| Crystal | Symmetry | System | Functional | Result |
|---|---|---|---|---|
| orthorhombic TaGe2 | Pnma, no. 62 | on the lattice of MoGe2 | PW91 | D(E) averaged from about 0.4 eV below to about 0.4 eV above EF 0.457 states/eV per atom |
| delta3-MoN | - | +0.75% uniaxial strain along [0001] | LDA | D(E) averaged from about 0.4 eV below to about 0.4 eV above EF 0.417 states/eV per atom |
| LuBa2Cu3O6 | P4/mmm | +2% biaxial strain in the (110) plane | PBEsol | D(E) averaged from about 0.4 eV below to about 0.4 eV above EF 0.408 states/eV per atom; energy difference ΔE with respect to the unstrained lattice 6.393 meV/atom; direction-averaged in-plane stress σip (positive for tension) 3.384 GPa |
| trigonal W3K2O9 | P-3m1, no. 164 | -1.5% uniaxial strain along [11-20] | PBEsol | D(E) averaged from about 0.4 eV below to about 0.4 eV above EF 0.163 states/eV per atom; energy difference ΔE with respect to the unstrained lattice 2.639 meV/atom; σ (uniaxial, tension positive) -4.309 GPa |
| tetragonal Ni3Ti4P8 | P-4m2, no. 115 | - | PBE | D(E) averaged from about 0.4 eV below to about 0.4 eV above EF 0.461 states/eV per atom |
| trigonal TaTiHfN3 | P-3m1, no. 164 | +1.5% biaxial strain in the (0001) plane | LDA | D(E) averaged from about 0.4 eV below to about 0.4 eV above EF 0.386 states/eV per atom; direction-averaged in-plane stress σip (positive for tension) 6.871 GPa |
| monoclinic NbTaTiN3 | C2, no. 5 | - | r²SCAN | D(E) averaged from about 0.4 eV below to about 0.4 eV above EF 0.396 states/eV per atom |
| Mo3ReS5Se3 | P3m1 | +2.4% uniaxial strain along [11-20] | r2SCAN+rVV10 | D(E) averaged from about 0.4 eV below to about 0.4 eV above EF 0.297 states/eV per atom |
| Sr2ZrRuO6 | P4/mbm | +1% uniaxial strain along [110] | r²SCAN | D(E) averaged from about 0.4 eV below to about 0.4 eV above EF 0.361 states/eV per atom |
| monoclinic Re2SeTe3 | P21/m, no. 11 | - | rev-vdW-DF2 | D(E) averaged from about 0.4 eV below to about 0.4 eV above EF 0.535 states/eV per atom |
| monoclinic Ni2PdPtSi4 | Pm, no. 6 | - | PBEsol | D(E) averaged from about 0.4 eV below to about 0.4 eV above EF 0.277 states/eV per atom |
| NbTaTi6Si8 | Pmm2 | - | r²SCAN | D(E) averaged from about 0.4 eV below to about 0.4 eV above EF 0.545 states/eV per atom |
| tetragonal Ru8Nb4TaTi3 | P4mm, no. 99 | - | LDA (VWN) | D(E) averaged from about 0.4 eV below to about 0.4 eV above EF 0.780 states/eV per atom |
| hexagonal VTi6SiC4 | P-6m2, no. 187 | - | PBEsol | D(E) averaged from about 0.4 eV below to about 0.4 eV above EF 0.518 states/eV per atom; degree of spin polarisation around EF 4.17 %; maximum site-projected spin moment 0.528 μB |
| monoclinic ZrHf2C3 | C2/m, no. 12 | - | LDA | D(E) averaged from about 0.4 eV below to about 0.4 eV above EF 0.149 states/eV per atom |
| monoclinic Ru3WO8 | P2/m, no. 10 | - | r²SCAN | D(E) averaged from about 0.4 eV below to about 0.4 eV above EF 0.535 states/eV per atom |